Simulation summary

Crystal; Symmetry; System; Theory; Result
Al₅B₂P₂As₅; R3m, No. 160; biaxially strained by +1% in the (0001) plane; HSE06; calculated band-gap energy 1.06 eV
C40 niobium disilicide; P6₂22, No. 180; biaxially strained by +3% in the (101̄0) plane; rSCAN; density of electronic states g(E) within roughly 0.2 eV on either side of the Fermi level 0.387 states/eV per atom